Calculated properties

rhombohedral In₂PAs [R3m], S_{As} center, 1 out of 7 by DFT (PBE) → a-axis length 4.303 Å, c-axis lattice parameter 21.05 Å, average distance from the impurity site to the 4 nearest atoms 2.678 Å, ΔV/V (per-atom volumes) 0.422 %